Crystal & Symmetry & Case & Functional & Remark & Result \\
\hline
YRuSi & P4/nmm & on the lattice of YNiSi & LDA & - & density of states within about 0.2 eV of the Fermi energy 0.751 states/eV per atom \\
Ag3Au3O4 & R-3m & - & LDA & - & density of states within about 0.2 eV of the Fermi energy 0.717 states/eV per atom \\
1T-PdSe2 & - & at 2 GPa & r²SCAN+rVV10 & - & density of states within about 0.2 eV of the Fermi energy 0.384 states/eV per atom; mean carrier speed at the Fermi energy 5.698 10⁵ m/s \\
Zn2C & P63/mmc & on the lattice of Al2C & HISS & - & density of states within about 0.2 eV of the Fermi energy 0.339 states/eV per atom \\
AgInS2 & P3m1 & on the lattice of AgInSe2 & r²SCAN+SOC & doubtful: a control may not isolate what it is meant to, or may not be quite as described & density of states within about 0.2 eV of the Fermi energy 0.183 states/eV per atom \\
TaCoPtZn & I-4m2 & - & HSE06 & - & density of states within about 0.2 eV of the Fermi energy 0.070 states/eV per atom; VRH shear modulus G 97.55 GPa; E_Hill 256.4 GPa; c11 285.4 GPa; c12 198.0 GPa; c13 183.4 GPa \\
Hf2TaSe3Te3 & P3m1 & -4.5% biaxial strain in the (0001) plane & rVV10 & doubtful & density of states within about 0.2 eV of the Fermi energy 0.481 states/eV per atom \\
HgSnSe & Cmme & at 3 GPa & HSE06 & - & density of states within about 0.2 eV of the Fermi energy 0.105 states/eV per atom \\
AgCuSn & P-6m2 & on the lattice of AgCuGa & PBEsol & - & density of states within about 0.2 eV of the Fermi energy 0.229 states/eV per atom; mean carrier speed at the Fermi energy 9.150 10⁵ m/s \\
TiAgAl2 & P4mm & - & AM05 & - & density of states within about 0.2 eV of the Fermi energy 0.551 states/eV per atom; mean carrier speed at the Fermi energy 3.843 10⁵ m/s \\
HfTiSi & I4/mmm & - & HSE06 & - & density of states within about 0.2 eV of the Fermi energy 0.682 states/eV per atom \\
TiRh2Al & I4/mmm & - & OFR2 & - & density of states within about 0.2 eV of the Fermi energy 0.328 states/eV per atom; mean carrier speed at the Fermi energy 5.352 10⁵ m/s \\
TiTaN2 & Pmmn & - & r2SCAN & - & density of states within about 0.2 eV of the Fermi energy 0.375 states/eV per atom \\
Ti6N & P-31m & +1.5% biaxial strain in the (0001) plane, other dimensions held & LDA & - & density of states within about 0.2 eV of the Fermi energy 0.968 states/eV per atom \\
HfAg2 & P4/nmm & - & r2SCAN & doubtful & density of states within about 0.2 eV of the Fermi energy 0.341 states/eV per atom \\
TaNi & P21/m & - & r2SCAN & - & density of states within about 0.2 eV of the Fermi energy 0.976 states/eV per atom; mean carrier speed at the Fermi energy 3.190 10⁵ m/s; VRH shear modulus G 69.38 GPa; E_Hill 188.6 GPa; polycrystalline Poisson's ratio ν (Hill average) 0.359; polycrystalline longitudinal elastic wave velocity vl 4.729 km s⁻¹ \\
ordered Hf0.25Zr0.75C & Cmmm & - & LDA & - & density of states within about 0.2 eV of the Fermi energy 0.146 states/eV per atom \\
TiPtCoAl & F-43m & - & PBEsol+SOC & not the ground state & density of states within about 0.2 eV of the Fermi energy 0.765 states/eV per atom; largest local magnetic moment (spin contribution) 1.280 Bohr magnetons; maximum on-site orbital magnetic moment (absolute value) 0.031 Bohr magnetons \\
CuAu2Zn3 & P4/mmm & - & r²SCAN+rVV10 & - & density of states within about 0.2 eV of the Fermi energy 0.226 states/eV per atom \\
Zr2N & I41/amd & - & LAK & - & density of states within about 0.2 eV of the Fermi energy 0.405 states/eV per atom; ΔE (vs. P42/mnm phase) 7.76 meV per atom \\
Ge2Sn4SiC & Amm2 & +1.6% uniaxial strain along [100], other dimensions held & r²SCAN+D3(BJ)-ATM & - & density of states within about 0.2 eV of the Fermi energy 0.163 states/eV per atom; E_strained − E_unstrained 1.996 meV per atom; uniaxial stress σ (positive in tension) 1.649 GPa \\
HfSeTe & P3m1 & at 1.5 GPa & r²SCAN+D3(BJ) & - & density of states within about 0.2 eV of the Fermi energy 0.186 states/eV per atom \\
Ni2TaAl3 & Cmmm & on the lattice of Ti2TaAl3 & HISS & - & density of states within about 0.2 eV of the Fermi energy 0.396 states/eV per atom \\
rock-salt GaSb & - & - & TASK & - & density of states within about 0.2 eV of the Fermi energy 0.496 states/eV per atom; mean carrier speed at the Fermi energy 12.15 10⁵ m/s \\
Sc2SbTe & P4/mmm & - & SCAN+rVV10 & - & density of states within about 0.2 eV of the Fermi energy 0.472 states/eV per atom; mean carrier speed at the Fermi energy 5.584 10⁵ m/s; ΔE (vs. R-3m phase) 4.63 meV per atom \\
ScB3N4 & P-4m2 & - & optB86b-vdW & - & density of states within about 0.2 eV of the Fermi energy 0.103 states/eV per atom \\
LaScRh & P4/nmm & - & rSCAN & - & density of states within about 0.2 eV of the Fermi energy 1.154 states/eV per atom \\
CaLa2Ga3 & P4/mmm & - & sX-LDA & - & density of states within about 0.2 eV of the Fermi energy 0.693 states/eV per atom \\
CuAuAgIn & P42/mmc & - & HSE06 & - & density of states within about 0.2 eV of the Fermi energy 0.218 states/eV per atom \\
BaIrNiAu & R3m & on the lattice of BaIrNiCu & HSE12+SOC & - & density of states within about 0.2 eV of the Fermi energy 0.264 states/eV per atom; mean carrier speed at the Fermi energy 7.162 10⁵ m/s \\
La2InSi & Fm-3m & on the lattice of La2InGa & WC & - & density of states within about 0.2 eV of the Fermi energy 0.881 states/eV per atom; mean carrier speed at the Fermi energy 3.868 10⁵ m/s \\
Sc3PtIn2 & P4/mmm & - & r2SCAN & doubtful & density of states within about 0.2 eV of the Fermi energy 0.594 states/eV per atom \\